Simulation summary

optB88-vdW on rev-vdW-DF2 geometries run on adsorbate-free TiN(100), ordered monolayer of the sulfonic acid C8H18O3S (R-SO3H → RSO3* + ½ H2, R = octyl), 3.2 molecules/nm², 2 per cell (remark: not checked against measurements) finished: reaction energy per molecule relative to the uncoated surface and gas-phase molecules (negative = favorable) = -3.71 eV
r²SCAN+rVV10 run on pristine GaAs (110) facet, C atom (in C2H6Al; bonded to 3 H and Al; C-Al 1.95 Å) of the adsorbed product of the step AlMe3 → AlMe2* + Me*, surface coverage 0.74 nm⁻² (remark: the product may have lower forms) finished: r(C-H) = 1.09 Å, height along the surface normal, measured from the adsorbate-free slab's topmost heavy atom = 3.0 Å
LAK on r²SCAN geometries run on amorphous mixed oxide of indium, gallium and zinc in the atomic proportions 1:1:4, In atom (bonded to 5 O at 2.08 to 2.28 Å), defect-free quenched configuration #6 (remark: such values missed their lab check, which had only other elements; a learned potential made the glass) finished: ¹¹⁵In quadrupolar coupling constant C_Q = 177 MHz
PBEsol run on adsorbed Ti monomer on Pt(111) stretched biaxially by 1.5% (remark: not checked against measurements) finished: adatom migration barrier for hopping in the most favorable direction = 0.297 eV
DD-r²SCAN run on 4H-SiC, v(Si)-S(C) complex, hk pair with h on the C sublattice and k on the Si sublattice, net magnetic moment 2 μB when the charge is 0 and 1 μB when it is -1 (remark: the spin is unsure; from an extrapolated curve; such barriers missed their lab check, and real ones can be far lower) finished: classical electron-capture energy barrier from the crossing of the configuration-coordinate curves, initial charge 0 = 0.94 eV
r²SCAN-D4/SMD//B3LYP-D4 run on OH⁻-mediated Mo–O bond scission in the MoO3 model cluster MoO2(OH)-OMoO2OH in water, 4 more waters included explicitly, 1 mol dm⁻³ etchant, proceeds by hydrolysis (remark: this method missed its lab check; the change with temperature is unreliable; the metal has fewer neighbors than in many solids, so may react far more easily than its film; the metal may hold too few waters; ωB97M-V's barriers on metals are below measured ones; forms with a further bridge, which can be much lower, were left out) finished: decadic logarithm of the Eyring–Polanyi rate per bond in s⁻¹ at 80 °C with etchant at 1 mol dm⁻³ = 5.7
r²SCAN+rVV10 on rev-vdW-DF2 geometries run on pristine Nb(110), ordered monolayer of the phosphonic acid C6H7O3P (R-PO(OH)2 → RPO3H* + ½ H2, R = phenyl), 3.72 molecules/nm², 2 per cell (remark: this kind of calculation missed its lab check; such changes were mostly too negative; a ring has leant over, and binds through its carbons; a proton has passed between the heads, so the equation gives their average form) finished: ΔΦ = -1.35 eV
HSE06 on r²SCAN geometries run on amorphous gallium zinc oxide with an atomic Ga:Zn ratio of 2:1, Ga atom (bonded to 4 O; to 5 O without the defect; 3.10 Å from the defect) at interstitial H (charge +1; as a hydroxyl; nearest metals Ga at 2.4 Å, Zn at 2.5 Å, Zn at 2.6 Å, Ga at 2.7 Å and Ga at 3.0 Å) (remark: such values missed their lab check; a learned potential made the glass; includes a lasting rearrangement of the glass) finished: C_Q (e²qQ/h) of ⁷¹Ga = -12.3 MHz
r²SCAN+rVV10 run on monoclinic (P21/c) Hf0.5Zr0.5O2 where Ga occupies 3.12% of the cation sites and F occupies 1.56% of the anion sites, zero pressure, one Zr16Hf15GaO63F SQS (remark: not checked against measurements) finished: ε_∞ (mean) = 4.69
HSE06 run on wurtzite BeO (P63mc), In(i), in the lowest-energy configuration along its migration path (remark: a rival form or path lies close; not checked against measurements) finished: lowest eigenvalue of the elastic dipole tensor in charge state +1, with the Fermi level at the VBM (positive for lattice expansion) = 29.8 eV, middle of the three eigenvalues of the elastic dipole P, charge state q = +1, Fermi level pinned at the VBM, P > 0 for expansion = 34.0 eV, largest principal value of the elastic dipole tensor in charge state +1 with the Fermi level at the VBM (positive for lattice expansion) = 48.4 eV
r²SCAN run on quartz (SiO2) (P3221), K(i)-C(O) complex, charge -1, atom: K with 8 O at 2.49 to 3.01 Å and 1 Si at 3.00 Å, part of the defect finished: net Bader charge on K in the ground state = 0.86 e
rev-vdW-DF2 run on reaction Ni2Al3(s) + Ni(CH2CHCH2)2(g) → 3 NiAl(s) + 7/2 C(s) + 5/2 CH4(g) (remark: this method missed its lab check, putting depositions too far uphill) finished: electronic energy change of the reaction, ΔE = -4.69 eV, ΔG_rxn (200 °C, each gas at 1 bar) = -5.51 eV, ΔG_rxn (300 °C, each gas at 1 bar) = -5.67 eV, ΔG_rxn (400 °C, each gas at 1 bar) = -5.83 eV